Computed values

1. R3̄m Sb₂Te₂Se(0001) deposited on R3̄m RbSmSe₂(0001): r2SCAN+rVV10 with HSE06 band edges (remark: 4f levels left out) valence band discontinuity ΔEv (positive if higher in Sb₂Te₂Se) -0.382 eV, conduction band discontinuity ΔEc (positive if higher in Sb₂Te₂Se) -2.69 eV
2. Fm3̄m Ar(111) deposited on P4̄3m Cu₃TaS₄(110), lattice match 2: r2SCAN+rVV10 with HSE06 band edges valence band discontinuity ΔEv (positive if higher in Ar) -5.55 eV, conduction band discontinuity ΔEc (positive if higher in Ar) 2.01 eV